DFT results

## pristine (0001) facet of Ru, ordered monolayer of the thiol C6H5F9S (R-SH → RS* + ½ H2, R = 1H,1H,2H,2H-perfluorohexyl), surface density 2.27 molecules per nm², 1 in each cell
rev-vdW-DF2 results
remark: this kind of calculation missed its lab check; such changes were mostly too negative
work function shift ΔΦ on coating: -1.11 eV

## bare GaN(10-10), ordered monolayer of the thiol C6HF5S (R-SH → RS* + H*, R = pentafluorophenyl, H* on a surface anion), 2.43 molecules per nm², 2 per cell
rev-vdW-DF2 results
remark: this kind of calculation missed its lab check; such changes were mostly too negative
work function change upon coating (vacuum level shift, no band bending): 0.40 eV

## pristine (111) facet of Pd, ordered monolayer of the thiol C8H18S (R-SH → RS* + ½ H2, R = octyl), surface density 4.36 molecules per nm², 2 in each cell
rev-vdW-DF2 results
remark: this kind of calculation missed its lab check; r2SCAN+rVV10's magnetism here may be an artefact; such changes were mostly too negative
work function shift ΔΦ on coating: -1.68 eV

## β-Ga2O3, clean (010) surface, ordered monolayer of the phosphonic acid C8H19O3P (R-PO(OH)2 → RPO3H* + H*, R = octyl, H* on a surface anion), surface density 4.37 molecules per nm², 3 in each cell
optB88-vdW on rev-vdW-DF2 geometries results
remark: this kind of calculation missed its lab check; such changes were mostly too negative; protons moved, so the layer isn't quite the equation's product
work function change upon coating (vacuum level shift, no band bending): -1.15 eV

## pristine (111) facet of Ag, ordered monolayer of the phosphonic acid C10H6F17O3P (R-PO(OH)2 → RPO3* + H2, R = 1H,1H,2H,2H-perfluorodecyl), surface density 3.47 molecules per nm², 1 in each cell
rev-vdW-DF2 results
remark: this kind of calculation missed its lab check; such changes were mostly too negative
work function shift ΔΦ on coating: 2.12 eV

## bare rutile GeO2(110), ordered monolayer of the carboxylic acid C9H18O2 (R-COOH → RCOO* + H*, R = octyl, H* on a surface anion), 2.8 molecules per nm², 1 per cell
optB88-vdW on rev-vdW-DF2 geometries results
remark: this kind of calculation missed its lab check; sensitive to the slab's thickness; such changes were mostly too negative
work function change upon coating (vacuum level shift, no band bending): -2.60 eV

## bare Rh(111), ordered monolayer of the phosphonic acid C11H25O4P (R-PO(OH)2 → RPO3H* + ½ H2, R = 11-hydroxyundecyl), 4.6 molecules per nm², 2 per cell
rev-vdW-DF2 results
remark: this kind of calculation missed its lab check; such changes were mostly too negative
work function shift ΔΦ on coating: -1.71 eV

## pristine (100) facet of Cu, ordered monolayer of the alkyne C8H6 (R-C≡CH → RCC* + ½ H2, R = phenyl), surface density 3.94 molecules per nm², 2 in each cell
rev-vdW-DF2 results
remark: this kind of calculation missed its lab check; such changes were mostly too negative
work function shift ΔΦ on coating: -1.35 eV

## clean α-Al2O3(1-102) surface, ordered monolayer of the amine C10H6F17N (R-NH2 → RNH2*, R = 1H,1H,2H,2H-perfluorodecyl), surface density 2.74 molecules per nm², 2 in each cell
r2SCAN+rVV10 on rev-vdW-DF2 geometries results
remark: this kind of calculation missed its lab check; such changes were mostly too negative
work function change upon coating (vacuum level shift, no band bending): -1.40 eV

## pristine (111) facet of Al, ordered monolayer of the amine C8H19N (R-NH2 → RNH2*, R = octyl), surface density 4.15 molecules per nm², 2 in each cell
r2SCAN+rVV10 on rev-vdW-DF2 geometries results
remark: this kind of calculation missed its lab check; such changes were mostly too negative; a thicker slab binds a little more weakly; its size may be too small, as electrons may leak into the layer
work function shift ΔΦ on coating: -2.64 eV

## pristine (110) facet of Ta, ordered monolayer of the phosphonic acid C18H39O3P (R-PO(OH)2 → RPO3* + H2, R = octadecyl), surface density 3.72 molecules per nm², 2 in each cell
optB88-vdW on rev-vdW-DF2 geometries results
remark: this kind of calculation missed its lab check; such changes were mostly too negative; noisy by about 0.05 eV
work function shift ΔΦ on coating: -2.62 eV

## pristine (0001) facet of Re, ordered monolayer of the phosphonic acid C8H19O3P (R-PO(OH)2 → RPO3H* + ½ H2, R = octyl), surface density 5.08 molecules per nm², 1 in each cell
r2SCAN+rVV10 on rev-vdW-DF2 geometries results
remark: this kind of calculation missed its lab check; such changes were mostly too negative
work function shift ΔΦ on coating: -2.78 eV

## pristine (111) facet of Ni, ordered monolayer of the phosphonic acid C10H6F17O3P (R-PO(OH)2 → RPO3H* + ½ H2, R = 1H,1H,2H,2H-perfluorodecyl), surface density 3.21 molecules per nm², 1 in each cell
BEEF-vdW on rev-vdW-DF2 geometries results
remark: this kind of calculation missed its lab check; such changes were mostly too negative
work function shift ΔΦ on coating: 0.37 eV

## bare wurtzite ZnO(10-10), ordered monolayer of the phosphonic acid C11H25O4P (R-PO(OH)2 → RPO3H* + H*, R = 11-hydroxyundecyl, H* on a surface anion), 3.98 molecules per nm², 2 per cell
optB88-vdW on rev-vdW-DF2 geometries results
remark: this kind of calculation missed its lab check; such changes were mostly too negative; a proton has passed between the heads, so the equation gives their average form
work function change upon coating (vacuum level shift, no band bending): 0.78 eV

## bare (10-10)-oriented AlN surface, ordered monolayer of the thiol C12H10S (R-SH → RS* + H*, R = biphenyl-4-yl, H* on a surface anion), surface density 4.32 molecules per nm², 2 in each cell
r2SCAN+rVV10 on rev-vdW-DF2 geometries results
remark: this kind of calculation missed its lab check; such changes were mostly too negative
work function change upon coating (vacuum level shift, no band bending): -0.62 eV

## bare (100)-oriented TiC surface, ordered monolayer of the amine C8H19N (R-NH2 → RNH2*, R = octyl), surface density 5.36 molecules per nm², 1 in each cell
optB88-vdW on rev-vdW-DF2 geometries results
remark: this kind of calculation missed its lab check; such changes were mostly too negative; noisy by about 0.05 eV
work function shift ΔΦ on coating: -2.59 eV

## bare NiAl(110), ordered monolayer of the carboxylic acid C9H18O2 (R-COOH → RCOO* + ½ H2, R = octyl), 4.33 molecules per nm², 1 per cell
BEEF-vdW on rev-vdW-DF2 geometries results
remark: this kind of calculation missed its lab check; such changes were mostly too negative
work function shift ΔΦ on coating: -1.74 eV

## bare tetragonal SrTiO3(001), SrO-ended, ordered monolayer of the carboxylic acid C13H26O2 (R-COOH → RCOO* + H*, R = dodecyl, H* on a surface anion), surface density 3.3 molecules per nm², 1 in each cell
rev-vdW-DF2 results
remark: this kind of calculation missed its lab check; such changes were mostly too negative
work function change upon coating (vacuum level shift, no band bending): 1.50 eV

## bare (110)-oriented RuO2 surface, ordered monolayer of the alcohol C4H10O (R-OH → RO* + H*, R = butyl, H* on a surface anion), surface density 2.55 molecules per nm², 1 in each cell
r2SCAN+rVV10 on rev-vdW-DF2 geometries results
remark: this kind of calculation missed its lab check; r2SCAN+rVV10's magnetism here may be an artefact; such changes were mostly too negative; without spin, though the layer may be magnetic
work function shift ΔΦ on coating: -0.88 eV

## clean rutile SnO2(110), ordered monolayer of the thiol C10H5F17S (R-SH → RS* + H*, R = 1H,1H,2H,2H-perfluorodecyl, H* on a surface anion), surface density 2.33 molecules per nm², 1 in each cell
optB88-vdW on rev-vdW-DF2 geometries results
remark: this kind of calculation missed its lab check; sensitive to the slab's thickness; such changes were mostly too negative
work function change upon coating (vacuum level shift, no band bending): -0.05 eV

## bare (100)-oriented ZrN surface, ordered monolayer of the thiol C12H26S (R-SH → RS* + ½ H2, R = dodecyl), surface density 3.82 molecules per nm², 2 in each cell
BEEF-vdW on rev-vdW-DF2 geometries results
remark: this kind of calculation missed its lab check; such changes were mostly too negative
work function shift ΔΦ on coating: 1.01 eV

## clean rutile TiO2(110), ordered monolayer of the carboxylic acid C5H10O2 (R-COOH → RCOO* + H*, R = butyl, H* on a surface anion), surface density 3.49 molecules per nm², 2 in each cell
optB88-vdW on rev-vdW-DF2 geometries results
remark: this kind of calculation missed its lab check; sensitive to the slab's thickness; such changes were mostly too negative; protons moved, so the layer isn't quite the equation's product
work function change upon coating (vacuum level shift, no band bending): -1.77 eV

## bare monoclinic ZrO2(-111) substrate, ordered monolayer of the sulfonic acid C6H6O3S (R-SO3H → RSO3* + H*, R = phenyl, H* on a surface anion), surface density 4.51 molecules per nm², 2 in each cell
BEEF-vdW on rev-vdW-DF2 geometries results
remark: this kind of calculation missed its lab check; such changes were mostly too negative
work function change upon coating (vacuum level shift, no band bending): -1.25 eV

## pristine (111) facet of Au, ordered monolayer of the amine C10H6F17N (R-NH2 → RNH2*, R = 1H,1H,2H,2H-perfluorodecyl), surface density 2.29 molecules per nm², 1 in each cell
optB88-vdW on rev-vdW-DF2 geometries results
remark: this kind of calculation missed its lab check; such changes were mostly too negative; noisy by about 0.05 eV; without the herringbone reconstruction
work function shift ΔΦ on coating: -0.94 eV